First-principles data

AuNi2 (space group I4/mmm), NSP calculation / PBEsol / computed band gap: 0.00 eV
PtNiGeSi (space group Pmn21) / LDA / longest distance from Si to its first shell of neighbours: 2.475 Å
CoAgCu (space group P3m1) / MACE-MPA-0 (machine-learned potential) / elastic constant C44: 34.81 GPa
Li4Fe4As3Bi (space group P4mm), -2.4% [001] uniaxial strain / PBE / density of states within about 0.4 eV of the Fermi level: 0.638 states/eV per atom / spin polarisation near the Fermi level: -30.96 % / largest spin moment on one atom: 0.388 μB
Sn5Mg3O8 (space group P4mm) / rev-vdW-DF2 / density: 4.668 g/cm³ / mean distance to the nearest neighbour: 2.137 Å / lattice constant a: 3.913 Å / lattice constant c: 18.45 Å / mean distance from the Mg site to its 4 nearest neighbours: 1.976 Å
Cd2ZnS3 (space group P3m1) / PBE0@PBE / computed band gap: 2.97 eV
HfSSe (space group P21/m) / r2SCAN+D3(BJ) / density: 6.728 g/cm³ / mean distance to the nearest neighbour: 2.572 Å / lattice constant a: 6.091 Å / lattice constant b: 3.682 Å / lattice constant c: 6.372 Å / β of the conventional cell: 90.76 °
CuMn2S4 (space group Fd-3m), under 1.5 GPa pressure / AM05 / magnetic moment: 0.80 μB per atom
SrPtZn (space group Ima2), +1.6% biaxial strain in the (001) plane / PBE / lattice constant a: 4.779 Å / lattice constant b: 8.011 Å / lattice constant c: 7.248 Å / density: 8.332 g/cm³ / mean distance to the nearest neighbour: 2.777 Å / shortest distance from Zn to its first shell of neighbours: 2.582 Å
Ba2Sr2MoRuO8 (space group Amm2) / SevenNet-l3i5 (machine-learned potential) / volume: 15.4 Å³ per atom
IrMn (space group P4/mmm), (001)-plane biaxial strain: -1.2% / PBEsol / magnetic moment: 0.00 μB per atom
NbMoN2 (space group P-3m1) / PBE / volume: 10.5 Å³ per atom
ordered KCl0.5I0.5 (space group Amm2) / LDA / volume: 32.2 Å³ per atom
Ca2TiSnO6 (space group P4/mmm) / PBE+U / computed smallest direct gap: 2.942 eV
alpha-BeCl2, +1.5% [001] uniaxial strain / rev-vdW-DF2 / electron effective mass: 0.51 electron masses
Ba2SnTiO6 (space group P4/mmm), (110)-plane biaxial strain: -1% / rigid-ion Morse (force field) / volume: 13.3 Å³ per atom
ordered Cd0.625Hg0.125Zn0.25Se (space group P3m1), +2% [0001] uniaxial strain / PBE / mean transverse strain: -0.588 %
GaAl2 (space group P-3m1), -1.5% uniaxial strain along [0001] / PBE (remark: doubtful) / shortest distance from Ga to its first shell of neighbours: 2.881 Å / longest distance from Ga to its first shell of neighbours: 2.906 Å
Rh2Al5 (space group P63/mmc), (10-10)-plane biaxial strain: +1% / PBEsol / lattice constant c: 7.907 Å / density: 5.309 g/cm³ / mean distance to the nearest neighbour: 2.466 Å / shortest distance from Al to its first shell of neighbours: 2.439 Å / longest distance from Al to its first shell of neighbours: 3.105 Å / strain normal to the (10-10) plane: -0.700 %; vs measured: unstrained Rh2Al5 (hexagonal, P63/mmc): c = 7.854 Å (X-ray powder diffraction)
Ga2AlP2Sb (space group Imm2), cell parameters taken from Ga2AlAs2Sb / PBEsol / computed band gap: 0.46 eV
ScNbGe2 (space group Pmn21), (100)-plane biaxial strain: +1.5% / PBE / longest distance from Sc to its first shell of neighbours: 3.130 Å / strain normal to the (100) plane: -1.273 %
LiPdGa2 (space group Fm-3m), (001)-plane biaxial strain: +2.4% / PBE / density of states within about 0.2 eV of the Fermi level: 0.272 states/eV per atom / mean Fermi velocity: 9.812 10⁵ m/s / energy relative to the unstrained cell: 3.275 meV/atom / mean in-plane stress, positive in tension: 1.280 GPa
CdZnGeO4 (space group Imma) / HSE06@PBE / computed smallest direct gap: 2.521 eV
Al2TeS (space group Fmmm) / r2SCAN / lattice constant a: 6.260 Å / lattice constant b: 11.21 Å / lattice constant c: 11.74 Å / density: 3.447 g/cm³ / mean distance to the nearest neighbour: 2.566 Å
SnS (space group Fm-3m), cell parameters taken from PbS / PBE / bulk modulus: 38 GPa; vs measured: unstrained SnS (alpha): bulk modulus = 36.6 GPa
antiperovskite Fe3GaC / PET-OMat-S (machine-learned potential) / longitudinal speed of sound in a polycrystal: 6.706 km/s / transverse speed of sound in a polycrystal: 3.840 km/s / elastic Debye temperature: 580.9 K
La3GaBr3 (space group Pm-3m) / PBE / formation energy: -1.48 eV per atom
zinc-blende Sn0.5Ge0.5, (001)-plane biaxial strain: -1.5% / PBEsol / density: 5.666 g/cm³ / mean distance to the nearest neighbour: 2.631 Å / shortest distance from Sn to its first shell of neighbours: 2.631 Å / longest distance from Sn to its first shell of neighbours: 2.631 Å / strain normal to the (001) plane: 1.399 %
WGeO4 (space group Pnna), (010)-plane biaxial strain: +0.5% / HSE06@PBE / computed band gap: 2.43 eV
Mg2SnSiO6 (space group Cc) / r2SCAN (remark: doubtful) / hole mass (harmonic mean over directions): 3.211 m_e
Mg3SeTe2 (space group P3m1), +1% biaxial strain in the (0001) plane / PBEsol / lowest optical phonon at the zone centre (negative if imaginary): 33.67 cm⁻¹ / mean electronic relative permittivity: 5.391 / long-wavelength refractive index (mean over directions): 2.322
SnGeSiN4 (space group Pm), (100)-plane biaxial strain: -3.6% / HSE06@PBE / computed band gap: 2.93 eV